DFT results

W2MoSe4S2 [R3m], (0001) surface plane
functional: r²SCAN+rVV10
IP: 5.30 eV

YBiTe3 [Fddd]
functional: HSE06 hybrid DFT
magnetic moment per atom: 0.00 μ_B/atom

Cd2ZnGaSi2As5S [P1], (1-10) surface
functional: r2SCAN meta-GGA
surface energy per unit area: 0.56 J/m^2

Zr4BeB7 [P6/mmm]
functional: r2SCAN meta-GGA
D_calc: 5.86 g/cm³
formation energy ΔE_cp relative to the most competing phases: 7 meV atom⁻¹
atomisation energy per atom: 6.79 eV per atom
N(E_F): 0.18 per eV per atom

AcN [Fm-3m]
functional: r²SCANh
mean atomic volume: 21.1 A^3/atom

Sc8C3P4 [R-3m]
functional: r2SCAN meta-GGA
mean atomic volume: 16.9 A^3/atom

Mn6Co5Ge [Cmmm]
functional: phonons alone in PBEsol, with the spins held in order, at 300 K
mean free path of conduction electrons at 300 K limited by lattice vibrations alone: 11.7 nm
phonon-limited electrical resistivity at 300 K: 22.71 μΩ-cm

SnS2 (tin disulfide) [P-3m1]
functional: HSE06 hybrid DFT
formation energy: -0.43 eV per atom
measured: formation enthalpy -153.6 kJ/mol (hexagonal, 298.15 K)

fluorite-type cobalt disilicide, spin-orbit: if heavy
functional: r2SCAN meta-GGA
logarithmic average phonon frequency ω_log: 27.4 meV
clean-limit λ_L (r2SCAN, SOC-corrected where applicable): 36 nm
r2SCAN superconducting coherence length in the clean limit, including any spin-orbit correction: 1999 nm
r2SCAN λ⟨ω²⟩ with spin-orbit correction where applied: 438 meV²

Y9Sn4S10 [Cmmm]
functional: r²SCAN, for the best-conducting or the mean polarisation
remark: above a zero of ε1 at 1.39 eV that is too damped to count
ħω_p of the lowest plasmon (most conductive polarisation or polarisation average): 17.11 eV

V3C2H [R-3m], (01-18) surface plane
functional: DFT (PBEsol)
workfunction: 3.88 eV

K3LiTe [P-6m2]
functional: r2SCAN meta-GGA
magnetic moment per atom: 0.00 μ_B/atom